Calculated properties

cobalt palladium silicide Co₃PdSi₄ (space group R3), +1% strain applied along the [0001] axis / PBE / mean density of states in a window of roughly ±0.2 eV centred on E_F 0.439 states/eV per atom / E(ε) − E(0) 0.853 meV per atom / uniaxial stress σ (positive in tension) 2.303 GPa
ScGaAl2N4 (space group P3m1) / r2SCAN (remark: without LO-TO splitting) / ω_max(Γ) 797 1/cm